chalcopyrite AgGaTe₂ / r²SCAN + SOC (remark: The undoped crystal's own electrons and holes change the coefficient by 10 μV/K or more up to 10¹⁸ per cm³ at 900 K, and the second set's often at heavier doping and lower temperature too. Those values hang on the gap, and on giving electrons and holes the same relaxation time. r2SCAN usually makes a gap too narrow. HSE06 gives these bands a gap of 1.05 eV) / undoped Seebeck coefficient with scattering by density of states (600 K): -528 μV/K / undoped Seebeck coefficient with scattering by density of states (900 K): -352 μV/K
Sr₂Sn [Pnma] / r²SCAN + SOC (remark: The undoped crystal's own electrons and holes change the coefficient by 10 μV/K or more up to 10¹⁸ per cm³ at 600 K and up to 10¹⁹ at 900 K, and the second set's often at heavier doping and lower temperature too. Those values, of which some even have their sign reversed, hang on the gap, and on giving electrons and holes the same relaxation time. r2SCAN usually makes a gap too narrow. HSE06 gives these bands a gap of 0.57 eV) / undoped conductivity over relaxation time (a, 300 K): 0.00012 ×10¹⁸ per Ω m s / undoped conductivity over relaxation time (a, 600 K): 0.036 ×10¹⁸ per Ω m s / undoped conductivity over relaxation time (a, 900 K): 0.31 ×10¹⁸ per Ω m s / undoped conductivity over relaxation time (b, 300 K): 0.00016 ×10¹⁸ per Ω m s / undoped conductivity over relaxation time (b, 600 K): 0.056 ×10¹⁸ per Ω m s / undoped conductivity over relaxation time (b, 900 K): 0.52 ×10¹⁸ per Ω m s